First-principles data

| compound | symmetry | system | method | distance from Si to its nearest atom (in the bulk, charge +1) [Å] | Löwdin charge of Si (in the bulk, charge +1) [e] |
|---|---|---|---|---|---|
| AlAs | F4̄3m | Si_Al at the As core of the 30° Shockley partial dislocation, Burgers vector 1/6⟨112⟩, line along ⟨110⟩, glide plane (111), core structure: glide set, with its core atoms paired along the line, one defect per 16.1 Å of line | r2SCAN | 2.39 | 0.41 |